r²SCAN gives a neutral Ga monovacancy (V_Ga) (next to 1 Al, 2 S and 1 Se) in a sheet of Ga5AlSe3S3 (36-atom supercell, elemental reference states) (remark: doubtful: it includes the strain energy of another functional's geometry) an energy of formation of 2.63 eV.

revPBE predicts that a neutral Al vacancy in Al2S3 in R-3c (30-atom cell, S-rich) (remark: doubtful: it includes the strain energy of another functional's geometry) has an energy of formation of 3.05 eV.

MACE-MPA-0 (machine-learned potential) gives neutral B in an interstitial position (B_i) in MgLi11 in #187 (lithium-rich, 48 atoms/cell) an energy of formation of 1.61 eV.

LDA gives a neutral S vacancy (site 3 of 6) in Cd5ZnS6 in P3m1 (48-atom cell, from the pure elements) (remark: doubtful: it includes the strain energy of another functional's geometry) an energy of formation of 3.73 eV.

GGA-PBEsol predicts that a neutral O monovacancy (V_O) in CaMgO2 in #166 (28-atom supercell, elemental reference states) has an energy of formation of 6.77 eV.

GGA-PBE gives a neutral vanadium monovacancy (v_V) in VNbTaN3 in #38 (30-atom supercell, elemental reference states) an energy of formation of 3.90 eV.

RPBE gives a neutral S vacancy in LuSH in P4/nmm (24-atom cell, from the pure elements) (remark: doubtful: it includes the strain energy of another functional's geometry) an energy of formation of 3.29 eV.

r²SCAN+rVV10 gives a neutral Ti monovacancy (V_Ti) in TiZrN in #31 (24-atom supercell, elemental reference states) (remark: doubtful: it includes the strain energy of another functional's geometry) an energy of formation of 3.96 eV.

r²SCAN predicts that a neutral Ti antisite on the Hf site (Ti_Hf) in ordered Hf0.5Ti0.5Si2 in #38 (30-atom supercell, elemental reference states) (remark: doubtful: it includes the strain energy of another functional's geometry) has an energy of formation of 0.06 eV.

vdW-DF-cx predicts that a neutral Al-on-Cu antisite in chalcopyrite CuAlSe2 in I-42d (32-atom cell, from the pure elements) has an energy of formation of 2.17 eV.

GGA-PBEsol gives a neutral I vacancy (next to 3 Mg) in a sheet of CaMg2I6 (27-atom cell, from the pure elements) an energy of formation of 3.46 eV.

GGA-PBEsol gives neutral F in an interstitial position (F_i) in Nb2InScO8 in #3 (24-atom supercell, elemental reference states) an energy of formation of 0.61 eV.

PET-OMAD-S (machine-learned potential) gives a neutral Bi vacancy in InGaAsBi in Pmm2 (under +2.4% of biaxial strain in the (100) plane ({100} on the underlying tetragonal axes), 32-atom cell, from the pure elements) an energy of formation of 0.91 eV.

optB88-vdW gives a neutral Si vacancy in TaSiC2 in R3m (28-atom cell, from the pure elements) (remark: doubtful: it includes the strain energy of another functional's geometry) an energy of formation of 3.33 eV.

GGA-PBEsol predicts that a neutral Mo vacancy (site 2 of 3) in WMo5 in P4/mmm (24-atom cell, Mo-rich) has an energy of formation of 3.26 eV.

GGA-PBE predicts that a neutral Sb monovacancy (V_Sb) in Sb3As in #166 (biaxially strained by +1.5% in the (0001) plane, supercell of 32 atoms, arsenic-rich) has an energy of formation of 1.34 eV.

MACE-MPA-0 (machine-learned potential) gives a neutral Al monovacancy (V_Al) (site 1 of 3) in Al6TaTi in #65 (32-atom supercell, elemental reference states) an energy of formation of 2.04 eV.

LDA predicts that a neutral S vacancy (next to 3 In) in InGaS2 in R3m (28-atom cell, from the pure elements) (remark: doubtful: it includes the strain energy of another functional's geometry) has an energy of formation of 2.12 eV.

optB88-vdW predicts that a neutral Nb antisite on the Mo site (Nb_Mo) (next to 3 S and 3 Se) in Mo3NbS4Se4 in #6 (24-atom supercell, elemental reference states) (remark: doubtful: it includes the strain energy of another functional's geometry) has an energy of formation of -0.46 eV.

SevenNet-0 (machine-learned potential) gives neutral Li in an interstitial position (Li_i) in SiC in #119 (biaxially strained by +1% in the (001) plane, supercell of 32 atoms, silicon-rich) an energy of formation of 1.22 eV.

GGA-PBE predicts that a neutral Cd antisite on the Mg site (Cd_Mg) (site 2 of 2) in ordered Mg0.4Cd0.2Zn0.4O in #160 (30-atom supercell, elemental reference states) has an energy of formation of 3.39 eV.

PBE+D3 predicts that a neutral S monovacancy (V_S) (site 3 of 3) in ZnCd6S7 in #146 (28-atom supercell, elemental reference states) (remark: doubtful: it includes the strain energy of another functional's geometry) has an energy of formation of 2.58 eV.

PBE+D3(BJ) gives a neutral O vacancy (site 4 of 4) in GeSiO4 in Pc (24-atom cell, from the pure elements) (remark: doubtful: it includes the strain energy of another functional's geometry) an energy of formation of 3.75 eV.

GGA-PBEsol gives a neutral Ni antisite on the Sn site (Ni_Sn) in Sn2CuAuNi4 in #166 (32-atom supercell, elemental reference states) an energy of formation of 1.31 eV.

r²SCAN gives neutral C in an interstitial position (C_i) in CuKH3 in #140 (30-atom supercell, elemental reference states) an energy of formation of 1.39 eV.

LDA predicts that a neutral S monovacancy (v_S) (next to 3 W) in VWS4 in #187 (24-atom supercell, elemental reference states) (remark: doubtful: it includes the strain energy of another functional's geometry) has an energy of formation of 3.90 eV.

r²SCAN predicts that a neutral S monovacancy (V_S) (next to 2 Cu and 2 Pt) in CuPtAsS2 in #36 (30-atom supercell, elemental reference states) has an energy of formation of 2.17 eV.

GGA-PBE predicts that neutral Li in an interstitial position (Li_i) in ordered In0.75Ga0.25P in #160 (32-atom supercell, elemental reference states) (remark: doubtful: it includes the strain energy of another functional's geometry) has an energy of formation of 0.23 eV.

r²SCAN+D4 predicts that a neutral Si monovacancy (V_Si) in trigonal BaSi2 in #164 (silicon-rich, 54 atoms/cell) (remark: doubtful: it includes the strain energy of another functional's geometry) has an energy of formation of 1.05 eV.

MACE-MPA-0 (machine-learned potential) gives a neutral Ag monovacancy (V_Ag) (next to 8 Ag, 2 In and 2 Sn) in SnInAg9Sb in #99 (24-atom supercell, elemental reference states) an energy of formation of 0.44 eV.

GGA-PBEsol gives a neutral Te monovacancy (V_Te) (site 1 of 2) in Te2Se7 in #1 (tellurium-rich, 36 atoms/cell) an energy of formation of 1.18 eV.

GGA-PBE predicts that a neutral Zr interstitial in HfZr3O8 in I-42m (24-atom cell, from the pure elements) (remark: doubtful: the reference from which the result counts may be unsound) has an energy of formation of 3.07 eV.